When tetragonal ZnAuTi₂ (space group No. 139) is calculated with HSE, the lowest optical phonon at the zone centre (negative if imaginary) is 132.3 cm⁻¹.

When trigonal Rh₉Ta₂Zr (space group No. 164) (under uniaxial strain of -2% in the [112̄0] direction) is calculated with GGA-PBEsol, the lowest optical phonon at the zone centre (negative if imaginary) is 100.9 cm⁻¹.

We ran r²SCAN on tetragonal TiYSi (space group No. 129) and found that its lowest optical phonon at the zone centre (negative if imaginary) is 131.6 cm⁻¹.

When monoclinic AlWSe₄ (space group No. 12) is calculated with HSE, the lowest optical phonon at the zone centre (negative if imaginary) is 55.79 cm⁻¹.